At the HSE06 level, Zn2HgBe3Te6 (space group No. 156) shows a ρ of 5.856 g/cc, an average distance from each atom to its closest neighbor of 2.526 Å, a unit-cell parameter a of 4.189 Å, a lattice parameter c of 20.97 Å and a mean distance between the beryllium site and the 4 closest atoms of 2.511 Å.